Simulation summary

crystal, symmetry, case, method, result
lonsdaleite Ge, -, "+1.2% shear, axes [11-20] and [0001]", GGA-PBE, ⟨d_NN⟩ 2.490 angstrom; minimum first-shell coordination distance d_min of Ge 2.490 angstrom; maximum first-shell Ge–neighbour separation r_max 2.508 angstrom
monoclinic Nb2O8TiV, C2/m, -, WC, computed energy gap 0.00 eV